Simulation summary

RuCoIrNiSi8 (Pmm2) | DFT (PBEsol) | mean interatomic distance between iridium and its 8 nearest neighbouring atoms 2.448 Å